compound & case & functional & remark & overall free-energy barrier ΔG‡ (25 °C, largest climb from the reactants or any earlier minimum) [kJ mol⁻¹] & base-10 logarithm of the per-bond Eyring rate in s⁻¹ at 25 °C and an etchant concentration of 1 mol L⁻¹ \\
\hline
cleavage by H$_3$PO$_4$ in water of the Si–N bond of a corner Si(NH$_2$)-NH unit in the silicon nitride cage cluster Si$_4$(NH)$_6$ with its remaining corners capped by H & microsolvated by 3 additional H2O, c(etchant) = 1 mol/L, direct path without an adduct & ωB97M-V/C-PCM//B3LYP-D4 & this method missed its lab check; ωB97M-V's Si-N barriers are far below those from measured etch rates & 19.7 & 9.3 \\
aqueous cleavage of the Si-O bond of Si(OH)2F-OSi(OH)3 (a cluster model of SiO2) by water (helped by acetic acid) & 3 additional explicit H₂O, etchant at 1 mol L⁻¹, associative reaction path & PBE0-D3(BJ)/SMD//B3LYP-D4 & this method missed its lab check & 59.0 & 2.5 \\
the aqueous cleavage of the Si-N bond of Si(NHSiH3)3-NH2 (a cluster model of silicon nitride) by NH2OH (by its O) & 3 further explicit waters, etchant at 1 mol/L, associative path & LC-ωPBE-D3(BJ)/SMD//B3LYP-D4 & this method missed its lab check; ωB97M-V's Si-N barriers are far below those from measured etch rates & 69.1 & 0.7 \\
aqueous oxidation of the Si-As bond of SiH2(OH)-AsH2 (a cluster model of arsenic-doped silicon) by H2O2 & 3 additional explicit water molecules, 1 M etchant, stepwise oxidation & LC-ωPBE-D3(BJ)/SMD//B3LYP-D4 & this method missed its lab check & 113.9 & -7.2 \\